L10 AuPd / PET-OMAD-S (machine-learned potential) / enthalpy of mixing ΔH_mix with respect to pure Fm-3m palladium and Fm-3m gold -85.65 meV/atom
L12 AuPd3 / PET-OMAD-S (machine-learned potential) / enthalpy of mixing ΔH_mix with respect to pure Fm-3m palladium and Fm-3m gold -50.94 meV/atom